First-principles data

Q: What does HSE06+SOC give for mobile electrons in tetragonal AgAlSnTe<sub>4</sub> in I-4?
A: The S (900 K, doping 1e+18 cm⁻³) is -530 μV K⁻¹, the S (900 K, doping 1e+19 cm⁻³) is -346 μV K⁻¹, the S (900 K, doping 1e+20 cm⁻³) is -177 μV K⁻¹ and the S (900 K, doping 1e+21 cm⁻³) is -89 μV K⁻¹.